DFT results

Sc3Zn2Al in No. 164 / WC / near-Fermi-level density of states (DOS, window half-width ≈ 0.2 eV): 0.807 states/eV per atom